{"compound": "NiCo2HfO6 (nickel cobalt hafnium oxide)", "space_group": "#146", "system": "+2.4% isotropic strain within the (0001) plane", "method": "MACE-MPA-0 (machine-learned potential)", "cell volume per atom [Å^3/atom]": 10.8}
{"compound": "9R-ZnS", "method": "TM", "remark": "doubtful: the cell isn't fully relaxed", "me* [mₑ]": 0.19, "experimental value": "ZnS (phase not stated): electron mass 0.28 m_e (at Γ)"}